{"formula": "Rb2MgCl4", "sg": "I4/mmm", "case": "start: HSE06", "xc": "G0W0 from HSE06 (with r²SCAN's spin-orbit coupling added)", "lowest direct QP gap from one-shot GW on HSE06 with spin-orbit interaction included [eV]": 8.50, "minimum direct gap minus fundamental gap (G0W0 on HSE06, with spin-orbit coupling) [eV]": 0.21}